With r²SCAN+rVV10, we obtain for a Cl atom (bonded to Al, and to Zr of the surface) of intact adsorbed AlMe2Cl on bare, unpassivated (-111) surface of the monoclinic polymorph of ZrO₂ (coverage = 0.75/nm2) a d(Cl–Al) of 2.30 Å, a Cl(adsorbate)-Zr(surface) bond distance of 2.72 Å and a z coordinate relative to the highest non-hydrogen atom of the slab without adsorbate of 1.4 Å.